Simulation summary

r2SCAN run on GaZn3Ca2Ge4 (P-4m2, tetragonal) finished: unscreened Drude plasma energy = 5.00 eV, minimum unscreened ħω_p over polarizations = 0.97 eV, lowest bulk plasmon energy = 14.01 eV, fraction of incident sunlight absorbed by an opaque specimen = 40 %, T_vis of a 10 nm film = 18 %, spectral extent of optical hyperbolicity = 0.84 eV
r2SCAN run on In4Pd2YLa (Amm2, orthorhombic) finished: unscreened Drude plasma energy = 3.39 eV, minimum unscreened ħω_p over polarizations = 2.95 eV, lowest bulk plasmon energy = 12.17 eV, plasmonic quality factor −ε1/ε2 at 633 nm = 0.00, fraction of incident sunlight absorbed by an opaque specimen = 44 %, T_vis of a 10 nm film = 23 %
r2SCAN run on AlInV4 (P4/mmm, tetragonal) finished: unscreened Drude plasma energy = 2.89 eV, minimum unscreened ħω_p over polarizations = 0.89 eV, lowest bulk plasmon energy = 17.54 eV, fraction of incident sunlight absorbed by an opaque specimen = 46 %, T_vis of a 10 nm film = 17 %, spectral extent of optical hyperbolicity = 0.06 eV
r2SCAN run on AlInPd2Ni2Zr2 (P-4m2, tetragonal) finished: unscreened Drude plasma energy = 4.15 eV, lowest bulk plasmon energy = 14.13 eV, fraction of incident sunlight absorbed by an opaque specimen = 47 %, T_vis of a 10 nm film = 30 %, spectral extent of optical hyperbolicity = 0.00 eV, average imaginary part of the interband relative permittivity (800–2500 nm) = 30